DFT results

| Crystal | Symmetry | Method | Result |
|---|---|---|---|
| TaGeC2 | P63mc | DFT-PBEsol | E_form 0.4 eV atom⁻¹ |
| ordered SnS1.5Se0.5 | P21/m | DFT (LDA) | computed VBM–CBM gap 0.7 eV |
| NaNiMnO4 | Imma | DFT-r2SCAN | magnetization M 0.6 μ_B/atom |
| CoRu3Si8 | Pmmm | DFT-PBE | mean atomic volume 14 Å^3/atom |